compound & theory & remark & result \\
\hline
film of Pd(001) on Sn-terminated CaSnO3(010) (orthorhombic perovskite type) & r2SCAN+rVV10 with HSE06 band edges & - & n-type SBH 1.92 eV \\
ZrH2(101) (I4/mmm)/Lu2O3(110) (Ia-3) junction & r2SCAN+rVV10 & this method failed a lab check: work of separation & ideal work of separation 1.16 J/m^2 \\
monolayer MoSSe stacked on monolayer WTeSe & HSE06 with r2SCAN's spin-orbit shift & - & computed band gap of WTeSe 1.493 eV; computed band gap of MoSSe 1.938 eV \\
ZnMgTe (43.75% Zn)–CdS0.1875Se0.3125Te0.5 heterointerface grown on ZnTe(001) & HSE06 with spin–orbit coupling & - & CBO (CdS0.1875Se0.3125Te0.5 − Zn0.4375Mg0.5625Te) -1.296 eV; VBO (Zn0.4375Mg0.5625Te − CdS0.1875Se0.3125Te0.5) -0.029 eV; computed band gap of Zn0.4375Mg0.5625Te 2.481 eV; computed band gap of CdS0.1875Se0.3125Te0.5 1.155 eV \\